Computed values

reaction of adsorbed RhF<sub>6</sub> with adsorbed B to give adsorbed RhF<sub>5</sub> and adsorbed BF on Rh(111) pre-covered with 23.8 B atoms per nm², cell cross-section 1.01 nm^2 | RPBE//rev-vdW-DF2 (remark: the surface itself rearranges; the layer rearranges into a lower form than its reference; an adsorbed state may be short-lived; the layer has a lower arrangement that the search missed; the barrier may be too high, as the path starts above the reactants' lowest state; only an estimate, as no saddle converged; further bonds break past the saddle) | transition-state energy relative to the separately adsorbed reactants 2.09 eV
otherwise Cl-covered Ge(001)-2×1, reaction F* + H* → HF(g) (recombinative desorption) at the two atoms of one dimer (Ge-F and Ge-H), 2.56 nm² cell | transition-state theory on HSE06-D3(BJ)//r2SCAN+rVV10 with a ωB97M-V cluster correction (remark: r2SCAN+rVV10 missed its lab check on barriers) | base-10 logarithm of the barrier-crossing rate constant in s⁻¹ at 300 °C -3.1 | base-10 logarithm of the barrier-crossing rate constant in s⁻¹ at 400 °C -0.7 | base-10 logarithm of the barrier-crossing rate constant in s⁻¹ at 500 °C 1.1
CoAl deposition on CoAl(110) (mixed Al/Co termination) by two-step Co<sub>2</sub>(CO)<sub>8</sub>–Al(CH<sub>3</sub>CH(CH<sub>2</sub>)CH<sub>3</sub>)3 thermal ALD cycles, doses: 10 Pa for 2 s then 100 Pa for 10 s, with 5 s purges | a mean-field microkinetic model on optB88-vdW//rev-vdW-DF2 (worse than guessing on published processes) (remark: this model missed its lab check; growth from the precursor alone may be false; the model has no sink for the precursor's carbon, so any that stays limits growth; unlimited, CVD-like growth from an endless supply of gas, off the film's composition, with solid C favoured; not yet steady) | net number of Al atoms deposited per unit area per cycle at 300 °C 0.00 atoms/nm² | net number of Co atoms deposited per unit area per cycle at 300 °C 9000 atoms/nm² | net number of Al atoms deposited per unit area per cycle at 400 °C 0.00 atoms/nm² | net number of Co atoms deposited per unit area per cycle at 400 °C 8.4 atoms/nm²
OH- and H-capped Si<sub>0.5</sub>Ge<sub>0.5</sub>(100) (each dimer's Si bearing OH, its Ge bearing H, on alternate sides of the row), etch step (*GeH)(*Si)2Si(OH) + HF(g) → (*Si)2SiF(OH) + *GeH2 (HF breaking the Si-Ge dimer bond), site Si initially bonded to O (1.66 Å), Si (2.35 Å), Si (2.37 Å) and Ge (2.47 Å), 1.22 nm² cell | RPBE//r2SCAN+rVV10 (remark: not checked against measurements; one random arrangement of the alloy) | initial-state adsorption energy E<sub>ads</sub> (negative values indicate binding) -0.31 eV | reaction energy referenced to the separated reactants -0.90 eV
amorphous Ga-Zn oxide (Ga:Zn = 2:1), O atom (bonded to 3 Ga; 2.46 Å from the defect) at interstitial H (charge -1; as H on metal; nearest metals Ga at 1.5 Å, Ga at 2.6 Å, Ga at 2.8 Å, Ga at 3.1 Å and Zn at 3.1 Å) | HSE06 on r2SCAN geometries (remark: such values missed their lab check; a learned potential made the glass; usually not the lowest form at this charge; includes a lasting rearrangement of the glass) | ¹⁷O quadrupole coupling C_Q (eQV_zz/h) 6.11 MHz
inward diffusion of N at the Al-terminated γ-TiAl(110) surface, indices of the four-atom cell, the most weakly bound atom of an adsorbed layer of 4.4 N atoms/nm² (3 per cell), with the others left on the surface, from its most stable site up to 2.15 Å deep to that 2.15 to 5 Å deep | BEEF-vdW on rescaled rev-vdW-DF2 geometries (remark: not checked against measurements; the shallow and deep sites lie at nearly one depth) | effective barrier for the overall process, ZPE not included 2.01 eV
alpha-cristobalite SiO<sub>2</sub> (101) surface, single silanol coverage 4.9 /nm², reaction O-H* + VOCl3 → O-VCl3(OH)* (addition across a double bond), periodic surface cell, 1.63 nm² | rev-vdW-DF2//r2SCAN+rVV10 (remark: not checked against measurements; a lower path may exist) | forward reaction barrier from the adsorbed state 0.95 eV | TS energy vs. separated reactants 0.59 eV | reverse activation barrier E<sub>a</sub>(rev) 0.62 eV | overall reaction barrier, maximum energy rise from any state to a subsequent state 0.95 eV
Pt_4 cluster supported on a MoTe<sub>2</sub> monolayer, non-reacted adsorption configuration | r2SCAN+rVV10 (remark: this method missed its lab check) | heaped or upright minus flat-lying energy difference -0.88 eV
homogeneous gas reaction SiH<sub>2</sub>Cl<sub>2</sub> + SiHCl → SiH<sub>2</sub>ClSiHCl<sub>2</sub> (bond insertion) | PW6B95-D3(BJ)//ωB97X-D3(BJ) (remark: the same calculation in ωB97M-V missed its lab check on activation energies) | activation enthalpy at 298 K relative to the separated reactants on the singlet surface -15.2 kJ mol⁻¹
wurtzite AlN (space group #186), Zr–H complex (Zr<sub>Al</sub>–H<sub>i</sub>), charge -1, Cs symmetry, local vibrational mode: the 2nd highest of 3 | PBEsol at r2SCAN's lattice | wave number within the harmonic approximation 1483 cm⁻¹
antiparallel bilayer of CdI<sub>2</sub>-structured ZnBr<sub>2</sub> atop GaSe in the AbbA BaC stacking order, atomic planes listed from the bottom, A/B/C for anions, layers strained to share one in-plane unit cell | HSE06-D3(BJ) on r2SCAN+rVV10 geometries (remark: not checked against measurements) | potential step ΔV (upper minus lower vacuum) 66.2 mV
bixbyite In2O3 (space group Ia-3), interstitial N, net spin 1 μB at charge +2 and 2 μB at charge +1 | DFT-r2SCAN | configuration coordinate displacement ΔQ for the +2/+1 transition 7.87 amu^½ Å | largest shift in atomic position between the relaxed +2 and +1 charge states 1.14 Å
amorphous mixed oxide of indium, gallium and zinc in the atomic proportions 10:1:1, O atom (bonded to 3 In and 1 Zn at 2.13 to 2.27 Å), quenched, defect-free, sample ID 6 | LAK on r2SCAN geometries (remark: such values missed their lab check; a learned potential made the glass) | ¹⁷O quadrupole coupling C_Q (eQV_zz/h) 2.53 MHz
V_N near the Si<sub>2</sub>N<sub>2</sub>O/Si(001) interface, at a depth of 0.4 Å in amorphous Si<sub>2</sub>N<sub>2</sub>O from interface 1, 3-fold coordinated by Si | DFT-HSE06 (remark: one site in one model; one charge is only metastable; this method missed its lab check; includes rebonding) | configuration coordinate displacement ΔQ for the +1/-1 transition 11.6 amu^½ Å
an intermediate of the gas-phase ligand exchange WOF4 + Ga(CH3)3 → WO(CH3)F3 + Ga(CH3)2F, singlet, with both the old and the new bonds, off the path | r2SCAN-D4//ωB97X-D3(BJ) (remark: not checked against measurements) | enthalpy at 298 K with respect to the infinitely separated reactants -37.3 kJ mol⁻¹
monoclinic ZrO<sub>2</sub>, Al–Ga complex (Al<sub>Zr</sub>–Ga<sub>Zr</sub>), charge -1, spin 1/2, about C1 symmetry, nucleus: Al with 6 O at 1.88 to 2.04 Å, part of the defect, 1.94 Å from the atom with the most spin | DD-PBE0 on HSE06 geometries (remark: this charge is never the stable one) | ²⁷Al quadrupolar coupling constant 3.84 MHz | ∫(ρ↑ − ρ↓) dV over the atom's Voronoi cell -0.008 electrons
Si<sub>3</sub>N<sub>4</sub> on polar-face GaN, N atom (bonded to 4 Ga at 1.94 to 2.08 Å; 3.1 Å from the defect's centre; 6.0 Å into the GaN from the interface at the N face (000-1) of GaN) at an N vacancy (charge -1; 6.0 Å into the GaN from the interface at the N face (000-1) of GaN) in a stack | r2SCAN ΔSCF on HSE06 geometries (remark: atoms' shifts narrowly missed their lab check; one small model of the interface) | N 1s XPS chemical shift relative to the average binding energy inside defect-free GaN -0.45 eV
gas-phase dissociation GaCl2(hmds)⁻ → GaCl(hmds) + Cl⁻, hmds: bis(trimethylsilyl)amido | ωB97M-V//ωB97X-D3(BJ) (remark: not checked against measurements) | dissociation energy (T = 0 K) 2.17 eV
zinc-blende GaP (space group F-43m), Cl on P's site, neutral, Cl relaxed off the site, 1e20 defects/cm³ | HSE06 (partly with r2SCAN force constants) + T-matrix and Boltzmann transport (remark: the same calculation in r2SCAN missed its lab check; rough, as an atom is too loosely held to be harmonic) | ⟨τ<sub>ph</sub>-def⁻¹⟩ at 0.5 THz 0.23 ns⁻¹ | ⟨τ<sub>ph</sub>-def⁻¹⟩ at 1 THz 7.6 ns⁻¹ | ⟨τ<sub>ph</sub>-def⁻¹⟩ at 1.5 THz 210 ns⁻¹ | ⟨τ<sub>ph</sub>-def⁻¹⟩ at 2 THz 160 ns⁻¹ | ⟨τ<sub>ph</sub>-def⁻¹⟩ at 3 THz 74 ns⁻¹
AlN (wurtzite), Mg content 8.33% and Hf content 8.33% of cation sites, biaxially strained (-1%) (0001) film, single Al<sub>40</sub>Mg<sub>4</sub>Hf<sub>4</sub>N<sub>48</sub> SQS, coherent polarization reversal through the layered hexagonal phase | DFT-r2SCAN (remark: not checked against measurements) | ferroelectric switching barrier 401.4 meV per formula unit | end-point energy difference of the switching path (final minus initial) at fixed dopant arrangement 5.4 meV per formula unit | switched charge density along c divided by two (P<sub>s</sub>) 129.6 μC/cm²
gaseous AlMeF2, name: difluoro(methyl)aluminium | binary-encounter-Bethe (BEB) theory on G0W0 levels//ωB97X-D3(BJ) (remark: not checked against measurements) | total electron-impact ionization cross section Q<sub>ion</sub>(200 eV) 6.48 Å² | total electron-impact ionization cross section Q<sub>ion</sub>(500 eV) 4.04 Å² | total electron-impact ionization cross section Q<sub>ion</sub>(1000 eV) 2.51 Å²
initially bare monoclinic HfO2(-111), then modified (O replaced by 2 F: 0.8 per nm²), recoil ejection of HfF from the surface, kick along the outward normal to the group HfF as a whole with ligands that it shared with its neighbours, which has 5 Hf-O, 1 Hf-F and 1 F-Hf bonds to the surface and whose Hf lies 1.23 Å below the highest atom, 1.31 nm² cell at 0 K, one trajectory after a recoil of 19.28 eV, the departing fragment being the kicked atoms with any ligands that hung on them, less any that have broken away | r2SCAN molecular dynamics (remark: may be off, as the trajectory didn't conserve energy well) | Δz of the departing fragment at 13.57 fs 0.58 Å | Δz of the departing fragment at 24.88 fs 1.01 Å | Δz of the departing fragment at 39.9 fs 1.53 Å | Δz of the departing fragment at 56.87 fs 2.02 Å | Δz of the departing fragment at 79.72 fs 2.53 Å | Δz of the departing fragment at 109.13 fs 3.01 Å
CH<sub>3</sub>NH<sub>2</sub>* dissociation to CH<sub>3</sub>NH* + H* at the (111) surface of platinum | rev-vdW-DF2 | N–H distance in the transition state, breaking bond 1.90 Å | imaginary frequency of the transition state (magnitude, rigid slab) 404 cm⁻¹ | net Bader charge of the adsorbate at the transition state 0.03 e | ZPE correction to E<sub>a</sub>,fwd -0.23 eV
bare Ti(0001) surface, reaction SiH4 → SiH3* + H* (dissociative adsorption), periodic surface cell, 1.19 nm² | r2SCAN+rVV10 (remark: not checked against measurements; r2SCAN+rVV10's magnetism here may be an artefact) | reaction energy relative to the separated reactants, product at the best site found -2.82 eV
P2O5-SiO2 glass with an atomic ratio Si:P of 8:1 (model composition Si<sub>32</sub>P<sub>4</sub>O<sub>74</sub>), reaction Si-O + CH3OH → Si-OCH3 + H-O of one molecule with one Si-O bond, at a representative 1.61 Å Si–O bond, attacked Si coordinated by 4 O, leaving O by 2 Si, Si–O–Si angle 132°, before adsorption of the molecule | r2SCAN+rVV10 (remark: the glass is a bond-switching model) | Bader charge on the attacked Si atom 3.27 e | Bader charge on the leaving O atom -1.63 e
near-interface C_Si centre for SiO<sub>2</sub> on the polar faces of 4H-SiC, interface model 3, SiO<sub>2</sub>/4H-SiC interface #1 (Si-face, (0001)), 1.7 Å on the amorphous SiO<sub>2</sub> side, bonded to 4 O | DFT-HSE06 (remark: one site in one model) | net spin polarization N↑ − N↓ in charge state -1 1 μ_B | d(C–O), shortest bond of the C atom, q = -1 1.348 Å | intrinsic atomic orbital (IAO) partial charge of C in charge state -1 0.51 e | largest local magnetic moment by Hirshfeld analysis, on C, charge state -1 0.56 μ_B
gas-phase reaction Sn(OH)Cl<sub>3</sub> + H<sub>2</sub>O → Sn(OH)<sub>2</sub>Cl<sub>2</sub> + HCl | r2SCAN-D4//ωB97X-D3(BJ) (remark: the same calculation in ωB97M-V missed its lab check on activation energies; the saddle lies below the separated products) | activation enthalpy at 298 K relative to the separated reactants on the singlet surface 30.9 kJ mol⁻¹
gaseous CrO2Et2, name: diethyldioxochromium | r2SCAN-D4//ωB97X-D3(BJ) (remark: not checked against measurements) | adiabatic ionization energy (AIE) including structural rearrangement of the cation 8.07 eV | vertical EA 1.58 eV | EA_ad 2.20 eV | E(neutral) − E(anion) at the anion's equilibrium geometry 2.57 eV
bare Co(0001) surface, reaction ZnEt2 → ZnEt* + Et* (dissociative adsorption), periodic surface cell, 0.84 nm² | r2SCAN+rVV10 (remark: not checked against measurements) | energy of reaction, from isolated reactants to product -2.31 eV
amorphous Ga-Zn oxide (Ga:Zn = 1:2), Zn atom (bonded to 4 O; 3.60 Å from the defect) at an O vacancy (charge +2; the missing O was bonded to 2 Ga and 1 Zn; nearest metals Zn at 2.8 Å, Ga at 2.9 Å, Ga at 3.0 Å, Zn at 3.0 Å and Ga at 3.3 Å) | LAK on r2SCAN geometries (remark: such values missed their lab check; a learned potential made the glass; includes a lasting rearrangement of the glass; the sign means little, as η is near 1) | ⁶⁷Zn quadrupole coupling constant (C_Q) -20.3 MHz
homogeneous gas reaction WOF<sub>4</sub> + SiF<sub>2</sub> → WO(SiF<sub>3</sub>)F<sub>3</sub> (bond insertion) | ωB97M-V//ωB97X-D3(BJ) | κ<sub>Eckart</sub> (highest TS, 100 °C) 1 | κ<sub>Eckart</sub> (highest TS, 200 °C) 1 | κ<sub>Eckart</sub> (highest TS, 300 °C) 1 | κ<sub>Eckart</sub> (highest TS, 400 °C) 1
interstitial O near the interface of amorphous Al2O3 on amorphous In3GaZn2O8, 6.2 Å into the amorphous In3GaZn2O8 from interface 2, bonded to 1 In + 2 O at charge +2, bonded to 2 In + 1 Zn at charge -2, Fermi level at the VBM of amorphous In3GaZn2O8, against O2 molecules | HISS (remark: one site in one model; not checked against measurements) | defect formation energy in charge state +1 -1.07 eV | defect formation energy in charge state 0 0.46 eV